Formula; Space group; Theory; Formation enthalpy [eV/atom]
Tb2AlGe3; Pnma, #62; DFT-r2SCAN; -0.73
CsKGa2Cl8; R-3, #148; r2SCAN+rVV10; -1.81
Na2CeInS4; P2/m, #10; DFT-r2SCAN; -1.55
Fr2Ni3Se4; Fmmm, #69; r2SCAN+rVV10; -0.75
Ca2Pd2Ge; Fdd2, #43; DFT-r2SCAN; -0.82
Ca3Pd2Au; Cmmm, #65; DFT-r2SCAN; -0.72
Y2Sc4Ga3C3; C2/c, #15; DFT-r2SCAN; -0.64
MoMnFe4; F-43m, #216; DFT-r2SCAN; 0.08